| formula | space group | case | functional | remark | result |
|---|---|---|---|---|---|
| LaYAgZn | F-43m | (110) surface, 10.3 Å film | r2SCAN meta-GGA | - | average DOS within approximately ±0.2 eV of the Fermi level 0.822 states/eV per atom |
| PtNiZn3 | C2/c | (001) surface, 4.3 Å film | HSE12s+SOC | doubtful | average DOS within approximately ±0.2 eV of the Fermi level 0.392 states/eV per atom |
| YIr2B2 | Fddd | (010) surface, 6.9 Å film | HSE06 hybrid DFT | - | average DOS within approximately ±0.2 eV of the Fermi level 0.373 states/eV per atom |
| CaNi2P4 | Fddd | (010) surface, 11.5 Å film | WC | - | average DOS within approximately ±0.2 eV of the Fermi level 0.421 states/eV per atom |
| dihafnium nitride | P-3m1 | - | DFT (PBEsol) | - | average DOS within approximately ±0.2 eV of the Fermi level 0.811 states/eV per atom; average vF 3.067 10⁵ m/s |
| BaYZn2Ge2 | P-3m1 | - | r2SCAN+SOC | - | average DOS within approximately ±0.2 eV of the Fermi level 0.554 states/eV per atom |
| RuIr2Co | P4/mmm | (110) surface, 3.8 Å film | HSE06 hybrid DFT | - | average DOS within approximately ±0.2 eV of the Fermi level 0.658 states/eV per atom; spin polarisation near the Fermi level -2.45 %; largest local magnetic moment (spin contribution) 2.225 Bohr magnetons |
| La2AuGe | P4/mmm | - | r2SCAN+SOC | - | average DOS within approximately ±0.2 eV of the Fermi level 0.840 states/eV per atom; average vF 3.541 10⁵ m/s |
| Pd8Sn | I4/mmm | (110) surface, 5.9 Å film | DFT-LDA | - | average DOS within approximately ±0.2 eV of the Fermi level 1.305 states/eV per atom |
| NbRu5 | Cmmm | (100) surface, 7.6 Å film | WC | doubtful: the average over energy may be far from the value at the Fermi level itself, and can even change the other way | average DOS within approximately ±0.2 eV of the Fermi level 1.413 states/eV per atom |
| V9Cu | Cmmm | (010) surface, 7.9 Å film | r2SCAN+rVV10 | - | average DOS within approximately ±0.2 eV of the Fermi level 1.213 states/eV per atom |
| Sc4RuCo | I422 | - | HSE06 hybrid DFT | - | average DOS within approximately ±0.2 eV of the Fermi level 0.651 states/eV per atom |
| YPd2Si2 | - | (100) thin film, about 8 Å thick, with Au for the outermost Pd | optB86b-vdW | doubtful | average DOS within approximately ±0.2 eV of the Fermi level 0.506 states/eV per atom |
| CaAu2In2 | I4/mmm | (100) surface, 6.5 Å film | r2SCAN meta-GGA | doubtful | average DOS within approximately ±0.2 eV of the Fermi level 0.629 states/eV per atom |
| SrIrCuZn | R3m | (11-20) surface, 10.7 Å film | DFT (PBEsol) | - | average DOS within approximately ±0.2 eV of the Fermi level 0.435 states/eV per atom |
| Pt6Cu5Sb | - | (001) thin film, about 12 Å thick (on the ordered crystal's own axes), with Ag for the outermost Cu | HSE12 | - | average DOS within approximately ±0.2 eV of the Fermi level 0.269 states/eV per atom |